Calculated properties

| formula | symmetry | method | magnetic moment [μB per atom] |
|---|---|---|---|
| GaLiGe | P63mc | r²SCAN | 0.00 |
| kesterite SnBeCu2Se4 | - | HSE06+D3 | 0.00 |